According to DFT-HSE06, hydrogen interstitial near the heterointerface of an amorphous HfO2 film on amorphous In3GaZn2O8 (6.2 Å deep in the amorphous HfO2 measured from interface #2, number of bonds: 1 to O for charge +1 e, 3 to Hf for charge -1 e) (remark: one site in one model; one charge is only metastable; this method missed its lab check) has a thermodynamic charge-state transition energy (+1/-1) measured from the valence band top of amorphous In3GaZn2O8 of 3.88 eV, a depth of the (+1/-1) defect level below the conduction band edge of amorphous In3GaZn2O8 of -1.62 eV, a thermodynamic charge-state transition energy (+1/-1) measured from the valence band top of amorphous HfO2 of 3.78 eV and a depth of the (+1/-1) defect level below the conduction band edge of amorphous HfO2 of 1.77 eV.
According to DFT-r2SCAN, O-deficient site (V_O) with 2 H added, close to the a-Al2O3/a-In3GaZn2O8 interface (0.4 Å deep in a-In3GaZn2O8, measured from interface 1) (remark: one site in one model; one charge is only metastable; the passivant doesn't stay bonded at the defect; includes a wider rearrangement of the stack; the same calculation in HSE06 missed its lab check) has a thermodynamic charge-state transition energy (+4/+3) measured from the valence band top of amorphous In3GaZn2O8 of 2.97 eV.